crystal  space group  functional  remark  result
ordered Ba₀.₅Ca₀.₅As  No. 187  r2SCAN+rVV10 and r2SCAN  signs depend on the cell's orientation  piezoelectric stress coefficient (e22) -0.06 C/m²
Ca₄Ru₆O₁₉  No. 197  r2SCAN and HSE06  signs depend on the cell's orientation  piezoelectric stress coefficient (e14) -0.55 C/m²
Li₄Ga₃Si₃O₁₂Br  No. 218  DFT (r2SCAN)  signs depend on the cell's orientation  piezoelectric stress coefficient (e14) 0.17 C/m²
Cu2ZnSiTe2S2  C2  DFT (r2SCAN)  signs depend on the cell's orientation  piezoelectric stress coefficient (e34) 0.00 C/m²; piezoelectric stress coefficient (e36) 0.00 C/m²